Calculated properties

Q: What does r2SCAN+rVV10 give for initially bare Si0.5Ge0.5(100), with buckled dimers (p(2×2)), after adsorbing 0.8 HF per nm² (surface unit cell of 1.23 nm²) (remark: from a provisional projection; one random arrangement of the alloy)?
A: The ICOHP_avg of unbroken back bonds to Ge and Si (pre-modification, surface Si that bonds to 1 added F) is -5.58 eV and the bond-averaged ICOHP after surface treatment for the surviving backbonds to Ge and Si of a surface Si atom with 1 newly attached F is -5.36 eV.